Calculated properties

Crystal; Space group; System; Functional; Remark; E_form [eV]
rhombohedral V2SrBa2O8; R-3m; neutral Sr self-interstitial, 26-atom supercell, referenced to the pure elements; r²SCAN; -; 5.12
SnGe; P-1; neutral Ge vacancy (site 3 of 3), 24-atom cell, Ge-rich; r²SCAN; -; 1.87
Hf3Pd4; R-3; neutral Hf-on-Pd antisite (14-fold site), 28-atom cell, Hf-rich; GGA-PBEsol; -; 0.56
tetragonal GaAuMg2Sr; I4mm; neutral Ga vacancy, 25-atom supercell, referenced to the pure elements; OFR2; doubtful: it includes the strain energy of another functional's geometry; 0.98
hexagonal Sn3AuNa2; P63/mmc; neutral Sn antisite on the Au site, 24-atom supercell, referenced to the pure elements; r2SCAN+SOC; doubtful: it includes the strain energy of another functional's geometry; 1.38
orthorhombic K2SiAs2; Ibam; neutral Si vacancy, 30-atom supercell, referenced to the pure elements; GGA-PBEsol; -; 2.81
Pt4SSe4Te3; Pm; neutral Pt-on-Se antisite (site 1 of 4), 24-atom cell, from the pure elements; rVV10; -; 1.01
monoclinic ordered CdSe0.25Te0.75; Pc; neutral Cd antisite on the Te site (site 3 of 3), 32-atom supercell, referenced to the pure elements; LDA; doubtful: it includes the strain energy of another functional's geometry; 2.64
monoclinic ordered Cs0.25Rb0.25K0.5Cl; P2/m; neutral Rb antisite on the Cs site, 32-atom supercell, referenced to the pure elements; HSE06; doubtful: it includes the strain energy of another functional's geometry; -0.04
monoclinic Fe8MoHf3; Cm; neutral Fe vacancy (site 2 of 4), 36-atom supercell, referenced to the pure elements; BEEF-vdW; doubtful: it includes the strain energy of another functional's geometry; 2.53
tetragonal ordered W0.5Mo0.5Ge0.5Si1.5; P4/mmm; neutral Ge vacancy, 48-atom supercell, referenced to the pure elements; r²SCAN; -; 2.10
TaCu4Zn5; P4/mmm; neutral Cu-on-Zn antisite (site 1 of 3), 40-atom cell, from the pure elements; r2SCAN+SOC; doubtful: it includes the strain energy of another functional's geometry; 0.19